Calculated properties

## α-quartz SiO$_2$(10$\bar{1}$0) at 7.6 vicinal silanol groups/nm², etch step (*O)3SiF + HCl(g) → (*O)2SiClF + *OH (HCl breaking the Si-O back bond), cell area 1.31 nm²
r2SCAN+rVV10 results
remark: charges from the smooth valence density
Bader charge of the reacting O atom at the transition state: -1.54 e
Bader charge of the reacting Si atom at the transition state: 3.22 e
Bader charge of the reacting Cl atom at the transition state: -0.69 e
Bader charge of the reacting H atom at the transition state: 0.66 e

## hydroxylated bixbyite Y$_2$O$_3$(111) surface with a bridging OH density of 3.1 nm⁻², reaction O-H* + Y(MeCp)3 → O-Y(MeCp)2* + MeCpH (first ligand exchange), 1.94 nm² supercell
r2SCAN+rVV10 results
Bader charge of the reacting O atom at the transition state: -1.38 e
Bader charge of the reacting H atom at the transition state: 0.36 e
Bader charge of the reacting Y atom at the transition state: 2.01 e

## hydroxylated β-Ga$_2$O$_3$(010) surface (5.8 terminal OH nm⁻², 5.8 bridging OH nm⁻²), reaction O-H* + Ga(iPr)3 → O-Ga(iPr)2* + C3H8 (first ligand exchange), 1.37 nm² supercell
r2SCAN+rVV10 results
Bader charge of the reacting O atom at the transition state: -1.30 e
Bader charge of the reacting H atom at the transition state: 0.44 e
Bader charge of the reacting Ga atom at the transition state: 1.39 e
Bader charge of the reacting C atom at the transition state: -0.36 e

## clean ZnO(10$\bar{1}$0) surface (wurtzite, B4), reaction InMe2* → InMe* + Me* (further dissociation; following InMe3 → InMe2* + Me*; the grafted In is bonded to two O of the surface), 1.34 nm² supercell
r2SCAN+rVV10 results
Bader charge of the reacting O atom at the transition state: -1.28 e
Bader charge of the reacting Zn atom at the transition state: 1.10 e
Bader charge of the reacting In atom at the transition state: 1.56 e
Bader charge of the reacting C atom at the transition state: -0.34 e

## clean Cu$_2$O(111), etch step *Cu + *OH + HCl(g) → *Cu-Cl + H2O(g) (HCl turning OH into H2O; once the site has reacted with 1 HCl), cell area 1.24 nm²
r2SCAN+rVV10 results
remark: other bonds change too; the saddle covers only a later part of the step; the surface is metastable, as it has a lower form; charges from the smooth valence density
Bader charge of the reacting O atom at the transition state: -1.23 e
Bader charge of the reacting Cl atom at the transition state: -0.44 e
Bader charge of the reacting H atom at the transition state: 0.44 e

## hydroxylated hexagonal La$_2$O$_3$(0001) with a surface OH concentration of 10.0 × 10¹⁴ cm⁻², reaction OH* + aniline → NHPh* + H2O (surface group's replacement), 1.20 nm² supercell
r2SCAN+rVV10 results
remark: the saddle covers only part of the step; the saddle may be that of another motion
Bader charge of the reacting O atom at the transition state: -1.27 e
Bader charge of the reacting N atom at the transition state: -1.25 e
Bader charge of the reacting H atom at the transition state: 0.58 e